With r²SCAN+rVV10, we obtain for a vacuum-separated Hf0.5Zr0.5O2 (101) slab containing 8 cation planes and constructed from the nonpolar orthorhombic structure (space group Pbcn) (indices in the a, b, c = 4.9, 5.7, 5.2 Å setting, Hf/Zr alternating plane by plane, after adsorption of 3 H2O per side per 41 Å² cell) (remark: not checked against measurements) a mean QTAIM charge of the cations in cation plane 1 from the surface (top and bottom averaged) of 2.69 e, a mean QTAIM charge of the cations in cation plane 2 from the surface (top and bottom averaged) of 2.69 e, a mean QTAIM charge of the cations in cation plane 3 from the surface (top and bottom averaged) of 2.68 e and a mean QTAIM charge of the cations in cation plane 4 from the surface (top and bottom averaged) of 2.68 e.

With r²SCAN+rVV10, we obtain for a free-standing (011) film of 8 cation layers cut from polar orthorhombic (Pca21) ZrO2 (polar axis c, bare) (remark: not checked against measurements; it may have no barrier to the lower form; only metastable) a mean cation Bader charge QB in cation layer 1 from the positively polarised surface of 2.59 e, a mean cation Bader charge QB in cation layer 2 from the positively polarised surface of 2.67 e, a mean cation Bader charge QB in cation layer 3 from the positively polarised surface of 2.67 e, a mean cation Bader charge QB in cation layer 4 from the positively polarised surface of 2.67 e, a mean cation Bader charge QB in cation layer 5 from the positively polarised surface of 2.67 e and a mean cation Bader charge QB in cation layer 6 from the positively polarised surface of 2.68 e.